{"formula": "perovskite CaRbH₃", "case": "Sr replacing Ca (Sr_Ca), 1 in every 8 substituted", "xc": "r2SCAN", "energy of substitution [eV]": 0.35}